Computed values

| crystal | case | functional | remark | result |
|---|---|---|---|---|
| Al in place of one Rh atom 4.5 Å below the stepped Rh(211) surface | - | r2SCAN+rVV10 on rescaled rev-vdW-DF2 geometries | the same calculation in rev-vdW-DF2 missed its lab check on pure metals; the slab may have a lower magnetic state | formation energy of substitutional Al on the Rh site (referenced to the elemental solids) -1.74 eV |
| gaseous Sb(OH)⁺ | cation of: hydroxoantimony | ωB97M-V//ωB97X-D3(BJ) | - | 2S+1 (ground state) 2 |
| InGaZnO<sub>4</sub> (amorphous, quench rate = 270 K/ps) | O atom (bonded to 2 In and 1 Ga; 3.11 Å from the defect) at an O vacancy holding one H (charge +1; as H on metal; the missing O was bonded to 2 In, 1 Ga and 1 Zn; nearest metals Ga at 1.8 Å, In at 2.2 Å, In at 2.3 Å, Zn at 2.4 Å and In at 3.6 Å) | r2SCAN | such values missed their lab check; a learned potential made the glass | ¹⁷O quadrupole coupling C_Q (eQV_zz/h) 4.27 MHz; EFG asymmetry parameter η 0.61 |
| gaseous W(CO)3(PH3) | name: tricarbonyl(phosphine)tungsten | binary-encounter-Bethe (BEB) theory on Hartree-Fock orbitals with an ωB97M-V threshold | not checked against measurements; Hartree-Fock's electronic state may differ from DFT's | rate coefficient for ionization by electron impact (Maxwell–Boltzmann distribution, k_BT_e = 2 eV) 1.3e-15 m³/s; rate coefficient for ionization by electron impact (Maxwell–Boltzmann distribution, k_BT_e = 3 eV) 7e-15 m³/s; rate coefficient for ionization by electron impact (Maxwell–Boltzmann distribution, k_BT_e = 5 eV) 3.3e-14 m³/s; rate coefficient for ionization by electron impact (Maxwell–Boltzmann distribution, k_BT_e = 10 eV) 1.4e-13 m³/s |